DFT results

With PBEsol on HSE06 geometries, we obtain for a C substitutional on O neighboring a Nb substitutional on Hf (CO–NbHf) in m-hafnium oxide (charge +2, spin 1/2, on the O site with 3 Hf at a mean 2.08 Å, about C1 symmetry, nucleus: Hf with 7 O at 2.04 to 2.29 Å, 3.06 Å from the atom with the most spin) a net unpaired spin inside the atomic Voronoi polyhedron of 0.008 electrons. Calculations on a Te substitutional on O (TeO) in m-zirconia (charge +1, spin 1/2, on the O site with 3 Zr at a mean 2.09 Å, about C1 symmetry, nucleus: Te with 2 O at 2.40 to 2.64 Å and 4 Zr at 2.60 to 2.96 Å, part of the defect and with the most spin) with PBEsol on HSE06 geometries (remark: this charge is never the stable one) yield a net unpaired spin inside the atomic Voronoi polyhedron of 0.403 electrons. Calculations on La on Zr's site next to W on Hf's site in HfZrO4 (Pc) (polar orthorhombic phase, Hf and Zr in alternate (001) planes, charge 0, spin 1/2, about C1 symmetry, nucleus: Hf with 7 O at 2.04 to 2.25 Å, 3.84 Å from the atom with the most spin) with r²SCAN on HSE06 geometries yield a net unpaired spin inside the atomic Voronoi polyhedron of 0.004 electrons. With DD-PBE0 on HSE06 geometries, we obtain for a Nb substitutional on Si (NbSi) in 4H-silicon carbide (P63mc, no. 186) (4H polytype, charge -1, spin 1, on the quasi-cubic site of Si, about C3v symmetry, nucleus: Si with 4 C at 1.88 to 1.90 Å, 4.52 Å from the atom with the most spin, mean of 3 alike) a net unpaired spin inside the atomic Voronoi polyhedron of 0.002 electrons. Calculations on Au on Si's site next to interstitial Li in diamond cubic Si (Fd-3m) (charge -1, spin 1/2, about C1 symmetry, nucleus: Si with 4 Si at 2.36 to 2.37 Å, 3.86 Å from the atom with the most spin) with DD-PBE0 on HSE06 geometries yield a net unpaired spin inside the atomic Voronoi polyhedron of 0.030 electrons.